| compound | symmetry | theory | calculated Eg^dir [eV] |
|---|---|---|---|
| TiZr₂O₆ | Immm, #71 | DFT-PBE | 1.789 |